A Sb-on-S substitution (SbS) in Ag2 Al2 S1 Te3 (C2) (1 in every 6 substituted) was studied in LAK (remark: doubtful: it includes the strain energy of another functional's geometry), where its substitutional energy equals 2.36 eV.
A Ge-on-Ga substitution (GeGa) in C1 Ga1 Hf2 (R3m) (1 in every 7 substituted) was studied in BEEF-vdW (remark: doubtful), where its substitutional energy equals -0.23 eV.
A Hg-on-Cd substitution (HgCd) (site 2 of 3) in Cd3 S3 Te2 Zn2 (Cm) (1 in every 9 substituted) was studied in PET-OMat-S (machine-learned potential), where its substitutional energy equals 0.93 eV.
Within MACE-MPA-0 (machine-learned potential), Au substituting for Rh in BaRh3B2 (P6/mmm) (1 in 18) is found to have a substitutional energy of 1.06 eV.
Cd substituting for Ag (site 2 of 5) in Pd4Ag5Sn3 (P3m1) (1 in 20) was studied in r2SCAN+D3(BJ)-ATM+SOC (remark: doubtful: it includes the strain energy of another functional's geometry), where its substitutional energy equals -0.05 eV.
Within r2SCAN meta-GGA, an I-on-Te substitution (ITe) in Ag1 Hg2 In1 Te4 (I4̄2m) (1 in every 16 substituted) (remark: doubtful) is found to have a substitutional energy of 0.09 eV.
Within HSE06 hybrid DFT, S substituting for O (site 2 of 4) in Cd2SnSi2O8 (C2/m) (1 in 16) (remark: doubtful: it includes the strain energy of another functional's geometry) is found to have a substitutional energy of 3.84 eV.
Ni substituting for Fe in Cr6MnFe (P4/mmm) (1 in 4) was studied in r2SCAN meta-GGA (remark: doubtful: the cells may be in different spin or electronic states, so their differences needn't come from the stated change), where its substitutional energy equals -1.62 eV.
Zn substituting for Cd (site 2 of 6) in CdO (P3m1) (1 in 24) was studied in BEEF-vdW (remark: doubtful: it includes the strain energy of another functional's geometry), where its substitutional energy equals -0.67 eV.
A Be-on-Al substitution (BeAl) (site 1 of 3) in Al3 As7 Ga5 Sb1 (Pm) (1 in every 6 substituted) was studied in PET-MAD-S 1.6 (machine-learned potential), where its substitutional energy equals 0.81 eV.
A Ga-on-Zn substitution (GaZn) in Mo1 Ta2 Zn1 (P4/mmm) (1 in every 8 substituted) was studied in MACE-MPA-0 (machine-learned potential), where its substitutional energy equals -0.49 eV.
Within BEEF-vdW, an In-on-Cd substitution (InCd) (site 1 of 2) in Cd2 Se3 Te1 Zn2 (R3m) (1 in every 8 substituted) (remark: doubtful: it includes the strain energy of another functional's geometry) is found to have a substitutional energy of 0.71 eV.
Within BEEF-vdW, a Pb-on-vanadium substitution (Pb_V) in Co3 V1 (Pm3̄m) (1 in every 8 substituted) is found to have a substitutional energy of 3.02 eV.
Within r2SCAN meta-GGA, a Sn-on-Ta substitution (SnTa) in Fe3 Ni1 Ta2 (R3̄m) (1 in every 8 substituted) (remark: doubtful: it includes the strain energy of another functional's geometry) is found to have a substitutional energy of 0.34 eV.
Within MACE-MPA-0 (machine-learned potential), Na substituting for Ca in BaCaGe (Pnma) (1 in 8) is found to have a substitutional energy of 0.81 eV.
Ga substituting for Zn in BaLaZn2Si2 (P-3m1) (1 in 8) was studied in DFT (PBEsol), where its substitutional energy equals -0.39 eV.
Within rVV10, a B-on-Se substitution (BSe) (site 2 of 2) in ε-InSe (1 in every 16 substituted) is found to have a substitutional energy of 4.25 eV.
S substituting for P (6-fold site) in KZn4P3 (R-3m) (1 in 12) was studied in HSE06 hybrid DFT (remark: doubtful: it includes the strain energy of another functional's geometry), where its substitutional energy equals 0.07 eV.
Within HSE06 hybrid DFT, a Mg-on-vanadium substitution (Mg_V) in V₂GaC MAX phase (1 in every 16 substituted) (remark: doubtful: it includes the strain energy of another functional's geometry) is found to have a substitutional energy of 2.04 eV.
Within optB88-vdW, P substituting for Sb (4-fold site) in LaIrPdSb2 (Cmme) (1 in 12) (remark: doubtful: it includes the strain energy of another functional's geometry) is found to have a substitutional energy of -0.90 eV.
Within r2SCAN+SOC, an Ag-on-Si substitution (AgSi) in stannite Cu₂HgSiTe₄ (1 in every 5 substituted) is found to have a substitutional energy of 0.65 eV.
A Fe-on-Co substitution (FeCo) (site 1 of 2) in Co6 Nb1 W1 (P6̄m2) (1 in every 18 substituted) was studied in SevenNet-0 (machine-learned potential), where its substitutional energy equals -0.05 eV.
A Zn-on-In substitution (ZnIn) (site 1 of 3) in Co1 In6 (P4/mmm) (1 in every 24 substituted) was studied in DFT (PBEsol), where its substitutional energy equals 0.25 eV.
An Al-on-Sn substitution (AlSn) (site 4 of 4) in S6 Se1 Sn4 Te1 (P3m1) (1 in every 16 substituted) was studied in r2SCAN+D3(BJ) (remark: doubtful), where its substitutional energy equals -0.86 eV.
Rb incorporated on the K sublattice in hexagonal K$_2$HfH$_6$ (P$\bar{6}$2m) (on 1 of 12 sublattice sites) was studied in DFT (PBEsol), where its substitutional energy equals 0.19 eV.
Within DFT-LDA, Se substituting for P (site 1 of 8) in Ga3Al3B2P8 (R3m) (1 in 24) (remark: doubtful: it includes the strain energy of another functional's geometry) is found to have a substitutional energy of 0.38 eV.
Fe substituting for Nb in Nb (Im-3m) (1 in 32) was studied in optPBE-vdW, where its substitutional energy equals 0.05 eV.
In substituting for Si (next to 4 Ge) in Sn3Ge8Si3 (P1) (1 in 6) was studied in DFT-LDA, where its substitutional energy equals 0.28 eV.
Within TM, a S-on-P substitution (SP) (next to 3 Hf and 3 Zr) in Hf1 P2 Sb2 Zr3 (P3m1) (1 in every 8 substituted) is found to have a substitutional energy of -0.20 eV.
Within r2SCAN meta-GGA, an Au-on-Pd substitution (AuPd) in P1 Pd1 Sc1 (P31m) (1 in every 9 substituted) is found to have a substitutional energy of 1.24 eV.
A Si-on-Sb substitution (SiSb) (next to 4 Ga) in Ga1 In1 P1 Sb1 (P4̄m2) (1 in every 8 substituted) was studied in r2SCAN meta-GGA, where its substitutional energy equals 0.78 eV.
Within rVV10, a Te-on-Se substitution (TeSe) (site 1 of 4) in Se8 Ta1 Ti1 Zr2 (C2/m) (1 in every 16 substituted) is found to have a substitutional energy of 0.62 eV.